6L WSe2 stack with AbA BcB AbA CaC AbA BcB stacking, stacking notation starts at the bottom, capitals mark anions by rev-vdW-DF2 with spin-orbit coupling (remark: not checked against measurements) → contribution of layer 6 from the bottom to the valence band maximum 2 %, energy of the conduction band bottom at 0.56 of the Γ-to-K line with the top-side vacuum level set to zero -4.198 eV, CBM weight on layer 1 from the bottom 3 %, CBM weight on layer 2 from the bottom 8 %, CBM weight on layer 3 from the bottom 24 %, CBM weight on layer 4 from the bottom 39 %
6L MoS2 stack with AbA BcB AbA CaC AbA BcB stacking, stacking notation starts at the bottom, capitals mark anions by rev-vdW-DF2 with spin-orbit coupling (remark: not checked against measurements) → contribution of layer 6 from the bottom to the valence band maximum 2 %, energy of the conduction band bottom at 0.56 of the Γ-to-K line with the top-side vacuum level set to zero -4.687 eV, CBM weight on layer 1 from the bottom 3 %, CBM weight on layer 2 from the bottom 8 %, CBM weight on layer 3 from the bottom 24 %, CBM weight on layer 4 from the bottom 41 %
6-layer WS2 stack with AbA CaC AbA BcB AbA BcB stacking, stacking notation starts at the bottom, capitals mark anions by r²SCAN+rVV10 (remark: not checked against measurements) → contribution of layer 6 from the bottom to the valence band maximum 5 %, energy of the conduction band bottom at 0.53 of the Γ-to-K line with the top-side vacuum level set to zero -4.126 eV, CBM weight on layer 1 from the bottom 11 %, CBM weight on layer 2 from the bottom 35 %, CBM weight on layer 3 from the bottom 28 %, CBM weight on layer 4 from the bottom 14 %
6-layer stack of BN in Ab Bc Ca Ab Ca Ab stacking, stacking notation starts at the bottom, capitals mark anions by rev-vdW-DF2 with spin-orbit coupling (remark: not checked against measurements) → contribution of layer 6 from the bottom to the valence band maximum 0.00 %, E_C(M) − E_vac,top -1.649 eV, CBM weight on layer 1 from the bottom 2 %, CBM weight on layer 2 from the bottom 10 %, CBM weight on layer 3 from the bottom 24 %, CBM weight on layer 4 from the bottom 48 %